HISS predicts that the (110) surface plane of Au1 Ba1 S3 Sc1 in Cmcm (11.3 Å film) has a calculated smallest direct gap of 2.860 eV.
HSE06 gives the (110) surface plane of F6 K1 Rb2 Rh1 in Fm-3m (6.3 Å film) a calculated smallest direct gap of 4.444 eV.
HSE06 gives the (11-20) surface plane of H1 La1 O1 in R-3m (8.0 Å film) a calculated smallest direct gap of 3.875 eV.
HSE06+D3(BJ) gives Hf1 Se1 Te1 in P21/m a calculated smallest direct gap of 0.579 eV.
PBEsol gives the (001) surface of ZnGeO3 in Pnma (10.0 Å film) a calculated smallest direct gap of 1.518 eV.
HSE06 predicts that Mg2Zn2S3Te in Cm has a calculated smallest direct gap of 2.197 eV.
HSE06 predicts that the (110) surface of Cu2HgGeS2Te2 in Fmm2 (5.8 Å film) has a calculated smallest direct gap of 1.312 eV.
HSE06 gives Lu2 Mo1 O6 in I-42m a calculated smallest direct gap of 5.275 eV.
HSE06 predicts that the (11-20) surface plane of Hg4 Se2 Te3 Zn1 in R3m (8.9 Å film) has a calculated smallest direct gap of 1.445 eV.
HSE06 predicts that the (100) surface of CsRbCaCl4 in I4mm (10.6 Å film) has a calculated smallest direct gap of 6.059 eV.
HISS predicts that the (001) surface of CsTeSe3 in P21/c (19.6 Å film) has a calculated smallest direct gap of 1.779 eV.
PBEsol+D3 predicts that a slab cut parallel to the (001) plane of Ag1 Cl2 Cs1 (about 11 Å thick, with Na for the outermost Ag) has a calculated smallest direct gap of 3.386 eV.